Calculated properties

When Sn4TeS7 [P3m1] (+3% biaxial strain in the (0001) plane) is calculated with rVV10, the ΔE vs. the undeformed cell is 14.44 meV per atom and the average in-plane stress (tensile positive) is 2.933 GPa.
When cubic LiYRhSb [F4̄3m] is calculated with r2SCAN, the B0 is 104 GPa.
We ran BLYP on tetragonal Tl₂NbSCl₅ [I4mm] and found that its formation energy per atom is -1.34 eV per atom.
We ran PBEsol on triclinic Hf₂Ti₇C₆ [P1] and found that its formation energy per atom is -0.79 eV per atom.